Simulation summary

crystal & case & functional & difference between the numbers of majority- and minority-spin electrons at 2 Å & difference between the numbers of majority- and minority-spin electrons at 2.2 Å \\
\hline
an isolated pair of neutral Si and Bi atoms & lowest electronic state found, spin-unrestricted & scalar-relativistic r2SCAN & 1 & 1 \\